DFT results

formula	space group	case	method	remark	result
Mn₈Te₃Se₅	Cm	-	HSE	not the ground state	density of states within about 0.4 eV of the Fermi energy 0.245 states/eV per atom; spin polarization near the Fermi level 36.31 %; highest spin magnetic moment among all atomic sites 4.384 μ_B
PuRuB4	Cmmm	-	r²SCAN	not the ground state	density of states within about 0.4 eV of the Fermi energy 0.408 states/eV per atom; spin polarization near the Fermi level 49.61 %; highest spin magnetic moment among all atomic sites 4.682 μ_B
Nb₄AlN₃	P6₃/mmc	-	GGA-PBEsol	-	density of states within about 0.4 eV of the Fermi energy 0.430 states/eV per atom
V3Te2Se2	C2/m	no spin	r²SCAN	-	density of states within about 0.4 eV of the Fermi energy 0.806 states/eV per atom; energy difference E − E_FM (reference initialized as FM) 516.4 meV per V atom
VNiAs	Pnma	under uniaxial strain of +1% in the [100] direction	GGA-PBEsol	-	density of states within about 0.4 eV of the Fermi energy 0.868 states/eV per atom; energy relative to the unstrained structure 0.483 meV/atom; uniaxial stress (tension positive) 1.444 GPa
ZrMoSi	Pnma	under biaxial strain of +0.75% in the (001) plane	GGA-PBEsol	-	density of states within about 0.4 eV of the Fermi energy 0.476 states/eV per atom; energy relative to the unstrained structure 2.021 meV/atom; mean in-plane normal stress in the tension-positive convention 2.743 GPa
MnFe₉CoPt	I4/mmm	I4/mmm-type order, 0% pairs of dissimilar atoms	BEEF-vdW	-	density of states within about 0.4 eV of the Fermi energy 0.853 states/eV per atom; spin polarization near the Fermi level -16.93 %; highest spin magnetic moment among all atomic sites 2.806 μ_B
NbCo2	P63/mmc	-4.5% biaxial strain in the (10-10) plane, other dimensions held	HSE	-	density of states within about 0.4 eV of the Fermi energy 0.457 states/eV per atom; spin polarization near the Fermi level 0.93 %; highest spin magnetic moment among all atomic sites 2.072 μ_B
Mg₃HfTi₂Ag₆	Cmmm	under uniaxial strain of -2% in the [100] direction	HISS	-	density of states within about 0.4 eV of the Fermi energy 0.394 states/eV per atom; spin polarization near the Fermi level 7.57 %; highest spin magnetic moment among all atomic sites 1.300 μ_B
Fe₃PtPdNi₇	Pmmm	under +3.6% shear between [010] and [001]	BEEF-vdW	-	density of states within about 0.4 eV of the Fermi energy 0.939 states/eV per atom; spin polarization near the Fermi level -64.20 %; highest spin magnetic moment among all atomic sites 2.986 μ_B
Nb₄W₂Si₃Ge	Amm2	-	r²SCAN	-	density of states within about 0.4 eV of the Fermi energy 0.554 states/eV per atom
UCo2Ni2In	Pm	-	r²SCAN	-	density of states within about 0.4 eV of the Fermi energy 1.029 states/eV per atom; energy relative to the Imm2 ordering -2.808 meV/atom
ZrSeTe	P2₁/m	-	r2SCAN+D3(BJ)	-	density of states within about 0.4 eV of the Fermi energy 0.151 states/eV per atom
SiPtGe	Pnma	-	LDA	-	density of states within about 0.4 eV of the Fermi energy 0.419 states/eV per atom
MnPdSb₄	P2/m	parallel spin alignment	GGA-PBEsol	-	density of states within about 0.4 eV of the Fermi energy 0.475 states/eV per atom; spin polarization near the Fermi level -29.69 %; highest spin magnetic moment among all atomic sites 1.506 μ_B
V₄TiSSe₉	P3m1	-	LDA	-	density of states within about 0.4 eV of the Fermi energy 0.678 states/eV per atom; spin polarization near the Fermi level 10.67 %; highest spin magnetic moment among all atomic sites 0.599 μ_B
TiMoSiC₃	P3m1	-	GGA-PBEsol	-	density of states within about 0.4 eV of the Fermi energy 0.215 states/eV per atom
IrMoO5	Pmma	-	rMS-RPBEl	-	density of states within about 0.4 eV of the Fermi energy 0.354 states/eV per atom
yttrium disilicide (YSi₂)	C2/c	constrained to the NpSi₂ lattice	GGA-PBEsol	-	density of states within about 0.4 eV of the Fermi energy 0.438 states/eV per atom
Ti₂NbCo₆Ni₃	R3m	(112̄0)-plane biaxial strain: +1%, cell clamped out of plane	HSE	doubtful: the average over energy may be far from the value at the Fermi level itself, and can even change the other way	density of states within about 0.4 eV of the Fermi energy 0.486 states/eV per atom
PuIn₃	P4/mmm	-	r²SCAN	not the ground state	density of states within about 0.4 eV of the Fermi energy 0.910 states/eV per atom; highest spin magnetic moment among all atomic sites 5.228 μ_B
Li₂WF₆	P3̄1m	P3̄1m-type order, 33% pairs of dissimilar atoms	GGA-PBEsol	doubtful: the average over energy may be far from the value at the Fermi level itself, and can even change the other way	density of states within about 0.4 eV of the Fermi energy 0.586 states/eV per atom
Mn2Ga3	P-3m1	spins ferromagnetic	GGA-PBEsol	-	density of states within about 0.4 eV of the Fermi energy 0.701 states/eV per atom; spin polarization near the Fermi level 19.26 %; highest spin magnetic moment among all atomic sites 1.637 μ_B
CaHfN₂	Imma	ordered C2/m structure	r²SCAN	-	density of states within about 0.4 eV of the Fermi energy 0.073 states/eV per atom; energy relative to the R3̄m ordering 176.9 meV/atom
Hf₄VSSe₉	P3m1	-	HSE06+D3(BJ)	-	density of states within about 0.4 eV of the Fermi energy 0.131 states/eV per atom; spin polarization near the Fermi level 54.54 %; highest spin magnetic moment among all atomic sites 1.704 μ_B
Hf₅SSe₄Te₅	P3m1	-	HSE	-	density of states within about 0.4 eV of the Fermi energy 0.171 states/eV per atom
TiPt3S4Se4	P3m1	at 1 GPa	r2SCAN+D3(BJ)	-	density of states within about 0.4 eV of the Fermi energy 0.242 states/eV per atom
Fe₂Mo	P6₃/mmc	-	WC	doubtful	density of states within about 0.4 eV of the Fermi energy 1.182 states/eV per atom; spin polarization near the Fermi level 10.79 %; highest spin magnetic moment among all atomic sites 1.065 μ_B
CeNiAlSi₃	Cmcm	-	r²SCAN	-	density of states within about 0.4 eV of the Fermi energy 0.697 states/eV per atom
LuAg₇O₁₂	Im3̄	-	GGA-PBEsol	-	density of states within about 0.4 eV of the Fermi energy 0.363 states/eV per atom
SrCa₃Ir₂Ag₂N₂	Fmmm	-	WC	-	density of states within about 0.4 eV of the Fermi energy 0.382 states/eV per atom
BaCaCuZn₄Ge₃	P4̄m2	under biaxial strain of +1.5% in the (001) plane	GGA-PBEsol	-	density of states within about 0.4 eV of the Fermi energy 0.335 states/eV per atom; energy relative to the unstrained structure 2.500 meV/atom; mean in-plane normal stress in the tension-positive convention 1.343 GPa